[DFT-r2SCAN] tetragonal CsIr2Sb2 [I4/mmm, no. 139]: net magnetic moment μ = 0.00 μ_B/atom
[DFT-r2SCAN] monoclinic ScTa3N6 [C2/m, no. 12]: net magnetic moment μ = 0.00 μ_B/atom